Computed values

- V_O near the m-HfO$_{2}$(001)/a-SiO$_{2}$ interface, 6.2 Å from interface 2 in a-SiO$_{2}$, coordinated by 2 Si: TASK (remark: one site in one model; includes a wider rearrangement of the stack; not converged with the cell's size; the same calculation in HSE06 missed its lab check) transition level above valence band of monoclinic HfO2 (+2/0) 2.42 eV